DFT results

regular near-interface Si-Si bond in SiO<sub>2</sub>/Si(001) after N addition (model 3), at a depth of 1.6 Å in the Si from interface 1 | hybrid DFT (HSE06) (remark: one site in one model; its rebonding leaves an atom further out short of a bond; this method missed its lab check) | isotropic Si-29 hyperfine coupling of the atom with the most spin (charge state 0): -324.3 MHz